Calculated properties

Crystal, Symmetry, Theory, Formation enthalpy [eV per atom]
Cu3GeSe4, Pmn21, r²SCAN, -0.30
orthorhombic Cu2S2SeSi, "Imm2, No. 44", r²SCAN, -0.49
orthorhombic AlGeLi3O5, "Pna21, No. 33", r2SCAN+rVV10, -2.50
4H-barium rhodate, "P63/mmc, No. 194", r²SCAN, -1.86
hexagonal ordered VSe1.5S0.5, "P-6m2, No. 187", r2SCAN+rVV10, -0.89
Sc2BiTe, P63/mmc, r²SCAN, -1.10
ScHf5N5, C2/m, LDA, -2.01
Ca6SnO8, Fm-3m, r²SCAN, -2.98